First-principles data

yttrium scandium aluminum nitride (Y3ScAl2N6) (C2/m, No. 12); r2SCAN+D3(BJ) (remark: doubtful: it includes the strain energy of another functional's geometry); excess enthalpy over a mechanical mixture of C2/m Sc2AlN3 and C2/m Y2AlN3: 43.10 meV per atom